First-principles data

Ca7CuPt2O12 (space group C2), Cl(O) defect (site 3 of 6), 1 out of 24 by r²SCAN+D3(BJ) -> net spin magnetic moment per cell 1 μB, maximum local spin moment 0.624 μB
alpha-TeO2 (space group P41212), P substituting for Te, 1 in 8 by r2SCAN -> net spin magnetic moment per cell 1 μB, maximum local spin moment 0.065 μB
BaSrGa4O8 (space group P-31m), neutral Ga vacancy, 42-atom cell by BLYP -> net spin magnetic moment per cell 3 μB, maximum local spin moment 0.609 μB
GaAl7N4P4 (space group Cm), neutral N vacancy (site 1 of 4), 48-atom cell by r2SCAN (remark: doubtful: the moment doesn't fit the electron count, so bands are partly filled on this k-mesh) -> net spin magnetic moment per cell 1.252 μB, maximum local spin moment 0.065 μB
Sn5Si7 (space group Pmm2), Co(Si) defect (site 3 of 7), 1 out of 14 by BEEF-vdW (remark: doubtful) -> net spin magnetic moment per cell 0.070 μB, maximum local spin moment 0.040 μB
Sc2ZrCo3 (space group P4/mmm), Ta(Sc) defect, 1 out of 8 by r2SCAN (remark: doubtful) -> net spin magnetic moment per cell 7.116 μB
Cu2Ti3O8 (space group C2/m), Nb substituting for Ti (site 1 of 2), 1 in 6 by WC (remark: not the ground state) -> net spin magnetic moment per cell 3 μB, maximum local spin moment 0.470 μB
CaLaPt4In2 (space group P-6m2), Fe(Pt) defect (next to 3 Ca, 3 In, 1 La and 4 Pt), 1 out of 16 by PBEsol (remark: doubtful) -> net spin magnetic moment per cell 1.963 μB
Ca4IrO6 (space group R-3c), In(Ir) defect, 1 out of 4 by r2SCAN -> net spin magnetic moment per cell 4 μB, maximum local spin moment 0.672 μB
Ra2ZrSnO6 (space group Fm-3m), Ra(Zr)^{×} defect, 40-atom supercell by PBEsol (remark: doubtful) -> net spin magnetic moment per cell 0.249 μB, maximum local spin moment 0.032 μB
Cs2LiCoC6N6 (space group Fm-3m), v(Cs)^{×} defect, 32-atom supercell by PBEsol -> net spin magnetic moment per cell 1 μB, maximum local spin moment 0.354 μB
HfO2 (hafnium oxide) (space group P42/nmc), Fe(Hf) defect, 25% Fe-doped by Hartree-Fock -> net spin magnetic moment per cell 4 μB, maximum local spin moment 4.233 μB
Zn7SSe6 (space group Imm2), neutral Zn vacancy (site 2 of 4), 28-atom cell by r2SCAN (remark: doubtful) -> net spin magnetic moment per cell 0.275 μB, maximum local spin moment 0.101 μB
CaHOAt (space group C2/m), Te(At) defect, 1 out of 8 by PBEsol (remark: doubtful) -> net spin magnetic moment per cell 0.236 μB, maximum local spin moment 0.054 μB
Ti2OF5 (space group Imm2), Sc substituting for Ti, 1 in 8 by HISS -> net spin magnetic moment per cell 3 μB
YInO3 (yttrium indium oxide) (space group P63cm), C(O) defect (site 3 of 4), 1 out of 18 by PBEsol -> net spin magnetic moment per cell 2 μB, maximum local spin moment 1.126 μB
RbGaBiH (space group P3m1), v(H)^{×} defect, 36-atom supercell by r2SCAN (remark: doubtful: the moment doesn't fit the electron count, so bands are partly filled on this k-mesh) -> net spin magnetic moment per cell 0.750 μB, maximum local spin moment 0.146 μB
Li4NbFe3O12 (space group P2), v(Fe)^{×} defect (site 3 of 3), 40-atom supercell by PBEsol (remark: not the ground state) -> net spin magnetic moment per cell 10 μB, maximum local spin moment 2.096 μB
Ca2MnBr6, v(Ca)^{×} defect in a sheet, 27-atom supercell by LDA -> net spin magnetic moment per cell 13 μB, maximum local spin moment 4.767 μB
BeHgS2 (space group I-42d), Ag substituting for Be, 1 in 8 by LDA (remark: doubtful) -> net spin magnetic moment per cell 0.137 μB, maximum local spin moment 0.026 μB
PbBi3Fe3TiO12 (space group P1), v(O)^{×} defect (site 10 of 12), 40-atom supercell by vdW-DF-cx (remark: not the ground state) -> net spin magnetic moment per cell 28 μB, maximum local spin moment 3.885 μB
Mg3Nb6O11 (space group P-3m1), Br(O) defect (next to 1 Mg and 3 Nb), 1 out of 22 by mTASK (remark: doubtful) -> net spin magnetic moment per cell 0.427 μB, maximum local spin moment 0.043 μB
CdSb2O6 (space group P-31m), Sn(Sb) defect, 1 out of 6 by r2SCAN -> net spin magnetic moment per cell 1 μB, maximum local spin moment 0.094 μB
ScAl2CNO (space group R-3m), Ti(Sc) defect (next to 6 C), 1 out of 6 by PBEsol (remark: doubtful) -> net spin magnetic moment per cell 0.353 μB, maximum local spin moment 0.113 μB